| compound | symmetry | functional | result |
|---|---|---|---|
| hexagonal CaRh3Ge2 | P6/mmm, hexagonal | PBEsol | elastic constant C44 86.56 GPa; ν_H 0.271; polycrystalline longitudinal elastic wave velocity v_l 5.718 km s⁻¹; shear sound speed (polycrystalline) 3.205 km s⁻¹; Θ_D (elastic) 414.9 K |
| rhombohedral magnesium orthovanadate | R-3m, rhombohedral | PET-OMAD-S+D3(BJ) (machine-learned potential) | elastic constant C44 75.99 GPa; ν_H 0.257; polycrystalline longitudinal elastic wave velocity v_l 7.861 km s⁻¹; shear sound speed (polycrystalline) 4.499 km s⁻¹; Θ_D (elastic) 675.4 K |
| K5LiSb2 | R-3m | MACE-MPA-0 (machine-learned potential) | elastic constant C44 3.29 GPa; ν_H 0.314 |
| hexagonal Mg3RuRh2Sn3 | P-62m, hexagonal | PBEsol | elastic constant C44 50.86 GPa; ν_H 0.315; polycrystalline longitudinal elastic wave velocity v_l 4.828 km s⁻¹; shear sound speed (polycrystalline) 2.509 km s⁻¹; Θ_D (elastic) 321.0 K |
| tetragonal HfMoN | P4/nmm, tetragonal | MACE-MPA-0 (machine-learned potential) | elastic constant C44 101.5 GPa; ν_H 0.312; polycrystalline longitudinal elastic wave velocity v_l 6.253 km s⁻¹; shear sound speed (polycrystalline) 3.271 km s⁻¹; Θ_D (elastic) 460.7 K |
| tetragonal VRuAg2 | P4/nmm, tetragonal | PET-OMAD-S (machine-learned potential) | elastic constant C44 67.96 GPa; ν_H 0.322; polycrystalline longitudinal elastic wave velocity v_l 4.684 km s⁻¹; shear sound speed (polycrystalline) 2.403 km s⁻¹; Θ_D (elastic) 324.4 K |
| tetragonal RhPtNi2 | I-4m2, tetragonal | MACE-MPA-0 (machine-learned potential) | elastic constant C44 112.9 GPa; ν_H 0.323; polycrystalline longitudinal elastic wave velocity v_l 5.166 km s⁻¹; shear sound speed (polycrystalline) 2.642 km s⁻¹; Θ_D (elastic) 373.4 K |
| Ca2AgIn | Fm-3m | PBEsol | elastic constant C44 33.78 GPa; ν_H 0.298; polycrystalline longitudinal elastic wave velocity v_l 3.693 km s⁻¹; shear sound speed (polycrystalline) 1.980 km s⁻¹; Θ_D (elastic) 222.8 K |
| tetragonal TiWCu | P4/nmm, tetragonal | EAM (force field) | elastic constant C44 90.99 GPa; ν_H 0.288; polycrystalline longitudinal elastic wave velocity v_l 4.770 km s⁻¹; shear sound speed (polycrystalline) 2.602 km s⁻¹; Θ_D (elastic) 347.7 K |
| trigonal Ta3Nb4CN6 | P3m1, trigonal | PET-OMat-S (machine-learned potential) | elastic constant C44 180.6 GPa; ν_H 0.236 |
| cubic HfFe4Ni | F-43m, cubic | PBEsol | elastic constant C44 115.3 GPa; maximum phonon frequency at Γ (simulation cell) 396.0 cm-1; largest atomic spin magnetic moment 1.780 Bohr magnetons; excess enthalpy over a mechanical mixture of F-43m HfFe5 and F-43m HfNi5 57.98 meV/atom; ν_H 0.280; polycrystalline longitudinal elastic wave velocity v_l 5.569 km s⁻¹ |
| hexagonal Zr4InSiC2 | P-6m2, hexagonal | PET-OMat-S (machine-learned potential) | elastic constant C44 76.78 GPa; ν_H 0.243; polycrystalline longitudinal elastic wave velocity v_l 5.952 km s⁻¹; shear sound speed (polycrystalline) 3.469 km s⁻¹; Θ_D (elastic) 442.4 K |
| tetragonal HfZr4Zn5 | P4/mmm, tetragonal | MACE-MPA-0 (machine-learned potential) | elastic constant C44 80.08 GPa; ν_H 0.302; polycrystalline longitudinal elastic wave velocity v_l 4.653 km s⁻¹; shear sound speed (polycrystalline) 2.479 km s⁻¹; Θ_D (elastic) 312.2 K |
| Zn5S4Te | I-4 | Stillinger-Weber (force field) | elastic constant C44 34.18 GPa; ν_H 0.329; polycrystalline longitudinal elastic wave velocity v_l 5.122 km s⁻¹; shear sound speed (polycrystalline) 2.585 km s⁻¹; Θ_D (elastic) 309.7 K |
| MgZr4N5 | I4/m | MACE-MPA-0 (machine-learned potential) | elastic constant C44 125.2 GPa; maximum phonon frequency at Γ (simulation cell) 454.7 cm-1; ν_H 0.246; polycrystalline longitudinal elastic wave velocity v_l 7.805 km s⁻¹; shear sound speed (polycrystalline) 4.532 km s⁻¹; Θ_D (elastic) 656.0 K |
| rhombohedral Ta2CrRu3 | R-3m, rhombohedral | SevenNet-l3i5 (machine-learned potential) | elastic constant C44 47.74 GPa; maximum phonon frequency at Γ (simulation cell) 271.6 cm-1; ν_H 0.404; polycrystalline longitudinal elastic wave velocity v_l 4.637 km s⁻¹; shear sound speed (polycrystalline) 1.859 km s⁻¹; Θ_D (elastic) 253.3 K |
| tetragonal Ra2SH2 | I4/mmm, tetragonal | PBEsol | elastic constant C44 11.25 GPa; ν_H 0.312; polycrystalline longitudinal elastic wave velocity v_l 2.978 km s⁻¹; shear sound speed (polycrystalline) 1.558 km s⁻¹; Θ_D (elastic) 180.0 K |
| Hf4ZnInC2 | P-6m2 | PET-MAD-S 1.6 (machine-learned potential) | elastic constant C44 64.81 GPa; ν_H 0.221; polycrystalline longitudinal elastic wave velocity v_l 4.529 km s⁻¹; shear sound speed (polycrystalline) 2.712 km s⁻¹; Θ_D (elastic) 349.2 K |
| tetragonal Ca4Al2N | I41/amd, tetragonal | PET-OMAD-S (machine-learned potential) | elastic constant C44 39.62 GPa; ν_H 0.196; polycrystalline longitudinal elastic wave velocity v_l 6.393 km s⁻¹; shear sound speed (polycrystalline) 3.931 km s⁻¹; Θ_D (elastic) 452.6 K |
| cubic Fe4PtPd | F-43m, cubic | PBEsol | elastic constant C44 115.8 GPa; largest atomic spin magnetic moment 2.296 Bohr magnetons; ν_H 0.296 |
| tetragonal CaRhSb2 | P4/nmm, tetragonal | PBEsol | elastic constant C44 32.12 GPa; ν_H 0.254; polycrystalline longitudinal elastic wave velocity v_l 3.841 km s⁻¹; shear sound speed (polycrystalline) 2.205 km s⁻¹; Θ_D (elastic) 256.2 K |
| rhombohedral Co2NiAl4 | R3m, rhombohedral | SevenNet-l3i5 (machine-learned potential) | elastic constant C44 48.48 GPa; ν_H 0.364; polycrystalline longitudinal elastic wave velocity v_l 6.297 km s⁻¹; shear sound speed (polycrystalline) 2.910 km s⁻¹; Θ_D (elastic) 412.6 K |
| hexagonal Rb2K4SbBi | P-6m2, hexagonal | PET-OMat-S (machine-learned potential) | elastic constant C44 3.94 GPa; ν_H 0.278 |
| tetragonal ScRhAu2 | I-4m2, tetragonal | PET-OMat-S (machine-learned potential) | elastic constant C44 65.16 GPa; ν_H 0.337; polycrystalline longitudinal elastic wave velocity v_l 4.024 km s⁻¹; shear sound speed (polycrystalline) 1.993 km s⁻¹; Θ_D (elastic) 258.7 K |